## TlMnBr3 (space group Pm-3m)
r2SCAN results
mean electron effective mass: 0.76 m_e

## beta-cristobalite SiO2 (space group I-42d), shear strain of +6.75% between the [100] and [001] directions
GLLB-SC results
mean electron effective mass: 0.60 m_e
experiment: SiO2 (amorphous): electron mass = 0.5 m_e (film, tunnelling effective mass, thermally grown thin oxide, Fowler-Nordheim tunnelling)